Interstitial oxygen complexed with a substitutional tellurium dopant in Si-I (charge state +2, C1 symmetry, close to Cs) was studied in PBEsol at r2SCAN's lattice, where its ⟨d(O–Si)⟩ (defect O, 2 neighbors, 64-site cell, 1 k-point) equals 1.634 Å.